DFT results

## Sn(Se0.7405Te0.2595)2 (P-3m1), random substitutional alloy
r²SCAN+rVV10 results
cell volume per atom: 28.2 Å³ per atom

## LuV0.25Cr0.75O3 (Pnma), random substitutional alloy
r²SCAN+U results
cell volume per atom: 10.7 Å³ per atom

## Ca3MnBr8 (R-3m)
r²SCAN+U+rVV10 results
cell volume per atom: 30.9 Å³ per atom

## CuAu-ordered GaAs0.5P0.5 (P-4m2)
r2SCAN meta-GGA results
cell volume per atom: 21.4 Å³ per atom